Computed values

GGA-PBEsol predicts that a (001)-oriented surface of CrAl<sub>12</sub> (space group Im-3, #204) (7.5 Å thick film) has a WF of 4.07 eV.